Simulation summary

formula, symmetry, case, functional, remark, result
ZrTi3Pd12, P-3m1, -, HISS, -, density of states within about 0.4 eV of the Fermi level 0.228 states/eV per atom; energy of mixing from TiPd3 and ZrPd3 in the P63/mmc structure 8.679 meV/atom
SrScSb (strontium scandium antimonide), No. 129, "(100) facet, 11.3 Å slab", r2SCAN, -, surface energy 0.81 J/m²
Sc8BiSb5 (scandium bismuth antimonide), No. 82, "point defect Sn_{Sb} (site 1 of 2), 1 in every 10 substituted", r2SCAN, -, density of states within about 0.4 eV of the Fermi level 0.941 states/eV per atom
CaIr2GaSi, -, "(100) film, about 8 Å thick (on the ordered crystal's own axes), with La for the outermost Ca", PBEsol, -, calculated band gap 0.00 eV
CuClI, C2/m, "sheet, 2 layers", r²SCAN+D3(BJ), -, calculated band gap 0.00 eV
Zr-Sn compound Zr8Sn, -, "thin film exposing the (110) face, thickness ≈ 14 Å, indexed as {100} in the underlying cubic cell, Hf substituted for the outermost Zr", PBEsol, -, density of states within about 0.2 eV of the Fermi level 1.611 states/eV per atom
Ru-Ni-Ga compound RuNi2Ga3, No. 123, "(110) facet, 8.5 Å slab", r2SCAN, -, work function 4.81 eV
La-Pd-Ag compound LaPd4Ag2, No. 139, "point defect In_{Ag}, 1 in every 8 substituted", HSE06, -, substitution energy -1.44 eV
V-Cr compound V5Cr3, No. 123, "(110) facet, 4.1 Å slab", SevenNet-l3i5 (machine-learned potential), -, surface energy 2.56 J/m²
Pd-In compound Pd2In3, No. 164, "point defect Co_{Pd}, 1 in every 12 substituted", SevenNet-0 (machine-learned potential), -, substitution energy 1.41 eV
H3OBr, No. 160, "free-standing 2D crystal, 2 monolayers", HSE06+D3, -, cleavage energy 0.17 J/m²
SnGeTe3, Ima2, "(010) surface, 6.3 Å film", r2SCAN, doubtful: it includes the strain energy of another functional's geometry, surface energy 0.06 J/m²
chalcopyrite CuGaS2, I-42d, "P substituting for Ga, 1 in 8", r2SCAN, -, lattice constant a 5.309 Å; lattice constant c 10.60 Å; mean distance from the doped site to its 4 nearest neighbours 2.385 Å; change in volume per atom 0.424 %
La2Cu5PdAl, Cm, -, r2SCAN, -, density 7.599 g/cm³; mean distance to the nearest neighbour 2.622 Å; lattice constant a 9.794 Å; lattice constant b 5.519 Å; lattice constant c 5.895 Å; β of the conventional cell 90.46 °
Ti-Nb-Ru compound Ti4NbRu5, No. 123, -, HSE06, doubtful: it includes the strain energy of another functional's geometry, energy of formation -0.88 eV per atom
NbVO5, P21/m, "(010) surface, 9.2 Å film", r²SCAN+D3(BJ), -, electron affinity 5.16 eV
SrRuRhSi2 (strontium ruthenium rhodium silicide), No. 119, "(100) facet, 4.2 Å slab", PET-MAD-S 1.6 (machine-learned potential), -, surface energy 1.75 J/m²
Fe-Co-Pt compound Fe3CoPt4, No. 123, "(110) facet, 9.5 Å slab", r2SCAN, -, mean distance to the nearest neighbour 2.637 Å; distance between the film's outermost nuclei 7.663 Å; shortest distance between two atoms 2.604 Å
HfMoN (hafnium molybdenum nitride), No. 156, "point defect C_{N}, 1 in every 9 substituted", optB88-vdW, doubtful: it includes the strain energy of another functional's geometry, substitution energy 0.98 eV
Y3PdZn3Si2, P-62m, "(10-10) surface, 17.6 Å film", LDA, -, work function 3.24 eV
Mg-In-Ga compound Mg3In2Ga, -, "thin film exposing the (010) face, thickness ≈ 14 Å, indexed as {110} in the underlying tetragonal cell, Pb substituted for the outermost Ga", PBEsol, -, mean distance to the nearest neighbour 3.013 Å; height between the outermost atoms 11.64 Å; distance from a replaced site to the nearest atom of the rest of the film 3.132 Å
La6Sn2NO, Fm-3m, "C substituting for O, 1 in 4", r2SCAN, -, substitution energy 5.48 eV
Ta-Co-Ni compound TaCoNi2, No. 119, "(100) facet, 7.2 Å slab", PBEsol, -, surface energy 3.10 J/m²
molybdenum phosphide, No. 156, "point defect Al_{Mo}, 1 in every 18 substituted", HSE06, doubtful: it includes the strain energy of another functional's geometry, substitution energy 2.54 eV